{"formula": "B on Si's site with added H near the interface of nitrided SiO2 on the polar faces of 4H-SiC", "case": "3.7 Å from interface 1 into the 4H-SiC, Si-face (0001) 4H-SiC in contact with nitrided SiO2", "xc": "HSE06", "remark": "one site in one model", "net spin moment of the cell at charge 0 [μ_B]": 0.00}
{"formula": "Si dangling bond (backed by three O) with added SH near the interface of SiO2 on Si(110)", "case": "4.3 Å into the a-SiO2 from interface 2", "xc": "HSE06", "remark": "one site in one model", "net spin moment of the cell at charge 0 [μ_B]": 0.00}
{"formula": "an O vacancy near the interface of HfO2 on Ga-terminated GaAs(001)", "case": "1.1 Å into the amorphous HfO2 from interface 2, the lower cation-terminated (001) face of GaAs against HfO2, at a site bonded to 1 Ga + 2 Hf", "xc": "HSE06", "remark": "one site in one model", "net spin moment of the cell at charge +1 [μ_B]": 1, "smallest Ga-Hf spacing across the vacancy for defect charge +1 [Å]": 3.58, "largest Hirshfeld-projected spin on any one atom, an Ga atom, charge state +1 [μ_B]": 0.35}
{"formula": "a Si dangling bond (backed by one Ge, one O and one Si) with added F near the interface of SiO2 on Si0.5Ge0.5(001) strained to Si", "case": "0.7 Å into the Si0.5Ge0.5 from interface 2", "xc": "HSE06", "remark": "one site in one model", "net spin moment of the cell at charge 0 [μ_B]": 0.00, "minimum bond length at the F atom (F–Si bond), charge state 0 [Å]": 1.594, "partial charge of the fluorine atom from intrinsic atomic orbitals, charge state 0 [e]": -0.54}